Calculated properties

crystal  space group  case  method  remark  uniaxial stress σ (positive in tension) [GPa]
GaBPSb  P3m1  -4.5% uniaxial strain parallel to [0001]  PBEsol  doubtful  -11.51
Li3Au  Fm-3m  ε = +3% along [001], all other strain components zero  r2SCAN  -  1.111
TiNiSi  F-43m  +1.2% uniaxial strain parallel to [001]  LDA  doubtful  2.826
zinc-blende ZnTe  -  +2% uniaxial strain parallel to [111]  PBEsol  doubtful  1.684